Simulation summary

1. Ga₃Y₂ (Cmcm): rMS-RPBEl (remark: doubtful: it includes the strain energy of another functional's geometry) ΔE_f -0.72 eV per atom
2. PbGe₂S₃ (P2₁/m): PET-OMat-S (machine-learned potential) (remark: doubtful: it relaxed to a cell whose proportions differ from the given one's by over 8%) ΔE_f -0.26 eV per atom
3. SnCdPb₂Te₄ (Imma), Imma configuration, 46% heteroatomic pairs: BEEF-vdW (remark: doubtful: it includes the strain energy of another functional's geometry) ΔE_f -0.34 eV per atom
4. LiIrSn2O6 (R3): HSE06 ΔE_f -1.44 eV per atom
5. CaPtAl2 (Cmcm): PBEsol ΔE_f -0.86 eV per atom
6. Pd2AuBi4 (R-3m): mBEEF (remark: doubtful: it includes the strain energy of another functional's geometry) ΔE_f -0.28 eV per atom
7. Ir₆ZrHf₂Sc₃ (Cmmm): r²SCAN ΔE_f -1.04 eV per atom
8. In₆NiCo (P4/mmm): r²SCAN (remark: doubtful) ΔE_f 0.07 eV per atom
9. Y₂SiSe (R3̄m): TM ΔE_f -1.41 eV per atom
10. Pd₆GaTe (P4/mmm): PBEsol ΔE_f -0.36 eV per atom
11. C₈H₆Se₂ (P2₁/c): rVV10 ΔE_f 0.08 eV per atom
12. Zr3NbSi2 (Cmcm): PBEsol ΔE_f -0.80 eV per atom